DFT results

C on Si's site near the interface of SiO2 on the polar faces of 4H-SiC (0.8 Å into the 4H-SiC from interface 1, the Si face, (0001), of 4H-SiC against SiO2) was studied in TASK (remark: one site in one model; includes a wider rearrangement of the stack; the same calculation in HSE06 missed its lab check), where its trap energy ET − EV for the +2/0 transition, with EV of 4H-SiC equals 0.16 eV.